Simulation summary

Formula, Symmetry, System, Functional, Remark, Result
Si(100)-(2×1):Cl with one Cl on each dimer atom, -, "etch step (*Si)2(*SiCl)SiCl + H(g) → (*Si)(*SiCl)SiHCl + *Si• (H• breaking the Si-Si back bond), 1.18 nm² cell", HSE06-D3(BJ)//r²SCAN+rVV10, not checked against measurements, adsorption energy before reaction (negative if bound) -0.03 eV; reaction energy (from the separated reactants to the product) -0.82 eV
clean monoclinic ZrO2(-111) slab, -, "Si atom (bonded to 2 H and 2 Cl, and to O of the surface) of intact adsorbed SiH2Cl2, coverage 0.75 per nm²", PBEsol ΔSCF on r²SCAN+rVV10 geometries, "not checked against measurements; at best metastable, as a reacted form is lower", core-level Si 2p3/2 binding-energy shift (relative to Si bonded to 2 H and 2 Cl in gaseous SiH2Cl2) -1.95 eV
gas-phase reaction GeH4 + (CH3)3CNH2 → GeH3NHC(CH3)3 + H2, -, -, ωB97X-D3(BJ), -, "activation entropy at 298 K and 1 bar (from separated reactants, singlet path) -144.8 J/(mol K); zero-point contribution to the activation enthalpy (from separated reactants, singlet path) -6.9 kJ/mol"
hexagonal La2O3, P-3m1, "Ni_La defect, charge 0, spin 3/2, about C3v symmetry, nucleus: Ni with 4 O at 1.86 to 1.94 Å, part of the defect and with the most spin", HSE06, not checked against measurements, quadrupole coupling eQVzz/h of ⁶¹Ni -39.4 MHz; field-gradient asymmetry η 0.00
CH3CHCH2* → CH2CHCH2* + H* on Si-terminated PtSi(011) (b < a < c) with 12.7 Pt nm⁻² preadsorbed, -, 1.58 nm² cell, harmonic transition-state theory on RPBE//rev-vdW-DF2, the surface itself rearranges; the layer rearranges into a lower form than its reference; the layer has a lower arrangement that the search missed; counts from the reactant's rearranged layer; the layer is metastable, log10 of the forward rate constant in s⁻¹ (200 °C) 5.7; log10 of the forward rate constant in s⁻¹ (300 °C) 6.9; log10 of the forward rate constant in s⁻¹ (400 °C) 7.8
amorphous InGaZnO4 of low density (5.53 g/cm³), -, "Zn atom (bonded to 4 O and 1 H; to 4 O without the defect; 1.81 Å from the defect) at an O vacancy holding two H (charge 0; as two H on metals; the missing O was bonded to 3 In and 1 Ga; nearest metals Ga at 1.9 Å, In at 2.3 Å, In at 2.4 Å, In at 2.8 Å and Zn at 3.3 Å)", LAK on r²SCAN geometries, "such values missed their lab check; a learned potential made the glass; includes a lasting rearrangement of the glass; the sign means little, as η is near 1", quadrupole coupling C_Q of ⁶⁷Zn 7.1 MHz
Si2Cl6 adsorbed on the bare (0001) facet of Ti, -, "coverage 0.84 per nm², reacted: split into Si2 (on Ti) and 6 × Cl (on Ti), 6 Si-Cl bonds opened", vdW-DF2, the same calculation in r2SCAN+rVV10 missed its lab check; other products may be lower, reactive adsorption energy from the gas (negative if exothermic) -12.36 eV
amorphous indium gallium oxide with an atomic In:Ga ratio of 2:1, -, "O atom (bonded to 3 In; to 3 In and 1 Ga without the defect; 2.27 Å from the defect) at an O vacancy (charge +2; the missing O was bonded to 4 In; nearest metals In at 2.1 Å, In at 2.2 Å, In at 2.4 Å, In at 2.7 Å and In at 3.2 Å)", HSE06 on r²SCAN geometries, such values missed their lab check; a learned potential made the glass, quadrupole coupling C_Q of ¹⁷O 3.66 MHz
single quintuple layer of Al2SeTe2 in the α-In2Se3 type with Se-Al-Te-Al-Te atomic sheets from the bottom, -, "relaxed from a polar start, fourfold metal below and sixfold above", HSE06 on r²SCAN+rVV10 geometries, not checked against measurements; another form is lower than the polar one, computed band gap 0.76 eV
zinc-blende BP, F-43m, "Al_i defect, charge +2, 1 unpaired electron, no free-carrier scattering, 1e20 defects/cm³", PBEsol (partly with r²SCAN force constants) + T-matrix and Boltzmann transport, "the same calculation in r2SCAN missed its lab check on dopants that give free carriers; leaves out scattering by the defect's spin or reorientation; from a small supercell, whose images affect the defect strongly; sensitive to a small gap between the defect's levels", "lattice thermal conductivity at 300 K (with only the defect's force-constant change, as if it had no mass) 277 W/(m K)"
"scandium and tungsten co-doped tetragonal-phase ZrO2 (P42/nmc), at 6.25% and 3.12% of cation sites, respectively", -, "stress-free, one quasi-random Zr29Sc2WO64 cell", r2SCAN, not checked against measurements, shortest edge of the pseudocubic cell 5.090 Å; middle edge of the pseudocubic cell 5.093 Å; longest edge of the pseudocubic cell 5.243 Å
reconstruction of clean monoclinic HfO2(001) in which 2 F were then put in place of O at 5.7 per nm², -, "recoil ejection of HfF4 from the surface, kick along the outward normal to the group HfF4 as a whole with ligands that it shared with its neighbours, which has 3 Hf-O and 3 F-Hf bonds to the surface and whose Hf lies 1.69 Å below the highest atom, 1.06 nm² cell at 0 K", r²SCAN molecular dynamics, "not checked against measurements; may be off, as the trajectory didn't conserve energy well; the threshold for a recoil of one of its atoms alone could be quite different", threshold recoil energy 11.4 eV; ratio of the threshold recoil energy to the frozen-atom removal energy 1.07
amorphous In-Ga-Zn oxide (In:Ga:Zn = 10:1:1), -, "O atom (bonded to 4 In; 2.84 Å from the defect) at an O vacancy (charge +2; the missing O was bonded to 3 In and 1 Ga; nearest metals Ga at 2.0 Å, In at 2.3 Å, In at 2.4 Å, In at 2.9 Å and In at 3.5 Å)", HSE06 on r²SCAN geometries, such values missed their lab check; a learned potential made the glass; includes a lasting rearrangement of the glass, quadrupole coupling C_Q of ¹⁷O 1.76 MHz
nitrogen vacancy (V_N) in the vicinity of the Si3N4/Si(111) interface, -, "1.2 Å into the amorphous Si3N4 from interface 1, at a site bonded to 3 Si", HSE06, one site in one model, "net spin moment (charge state -1) 0.00 μB; shortest distance across the vacancy, Si-Si (charge state -1) 2.63 Å"
NiAl(110) with 1.1 bromine atoms per square nanometre on the terrace, -, "etch step *Ni + *Br → NiBr(g) (the Ni is an adatom, and takes Br from the terrace), 0.92 nm² cell", transition-state theory on r²SCAN+rVV10, not checked against measurements; another form of the site takes a further ligand with no barrier; the products lie above the transition state, log10 of the rate constant of crossing the barrier in s⁻¹ (25 °C) 11.2; log10 of the rate constant of crossing the barrier in s⁻¹ (250 °C) 11.7; log10 of the rate constant of crossing the barrier in s⁻¹ (600 °C) 12.0
amorphous InGaZnO_x (In/Ga/Zn molar ratio 2/1/2), -, "Ga atom (bonded to 4 O; 2.93 Å from the defect) at an O vacancy holding two H (charge +2; as one H on metal and a hydroxyl; the missing O was bonded to 1 In, 1 Ga and 1 Zn; nearest metals Ga at 1.7 Å, In at 2.3 Å, Zn at 2.4 Å, In at 3.3 Å and Zn at 3.4 Å)", HSE06 on r²SCAN geometries, "such values missed their lab check; a learned potential made the glass; the sign means little, as η is near 1", quadrupole coupling C_Q of ⁷¹Ga 12.7 MHz